crystal, space group, system, method, remark, result
ordered Ga0.5Al0.5As0.5Sb0.5, "P3m1, no. 156", +2% biaxial strain in the (0001) plane, optB88-vdW, -, "elastic strain energy 8.412 meV/atom; average in-plane normal stress (+ tensile, − compressive) 2.387 GPa"
η2-AlCu, C2/m, +1.2% biaxial strain in the (001) plane, PET-OMat-S (machine-learned potential), -, "elastic strain energy 2.474 meV/atom; average in-plane normal stress (+ tensile, − compressive) 2.327 GPa"
CrFe2, "Fmmm, no. 69", +0.5% biaxial strain in the (001) plane, SevenNet-l3i5 (machine-learned potential), doubtful: it relaxed to a cell whose proportions differ from the given one's by over 8%, "elastic strain energy 0.650 meV/atom; average in-plane normal stress (+ tensile, − compressive) 1.887 GPa"
arsenopyrite iron arsenic sulfide, -, -1.5% biaxial strain in the (001) plane, PET-OMAD-S (machine-learned potential), -, "elastic strain energy 7.629 meV/atom; average in-plane normal stress (+ tensile, − compressive) -6.048 GPa"
monoclinic cesium hydrogen sulfate, -, -2.4% uniaxial strain along [100], SevenNet-0 (machine-learned potential), -, elastic strain energy 0.646 meV/atom; tension-positive uniaxial stress -0.531 GPa
beta-germanium nitride, "P63/m, no. 176", -1.5% biaxial strain in the (0001) plane, CHGNet 0.3.0+D3(BJ) (machine-learned potential), -, "elastic strain energy 4.747 meV/atom; average in-plane normal stress (+ tensile, − compressive) -4.195 GPa"
rock-salt CdS, Fm-3m, "+4.5% biaxial strain in the (001) plane, other dimensions held", MACE-MPA-0 (machine-learned potential), -, "elastic strain energy 35.87 meV/atom; average in-plane normal stress (+ tensile, − compressive) 5.282 GPa"
MgCdGa2Al2O8, Imm2, +2% uniaxial strain along [100], GGA-PBEsol, -, elastic strain energy 2.485 meV/atom; tension-positive uniaxial stress 3.920 GPa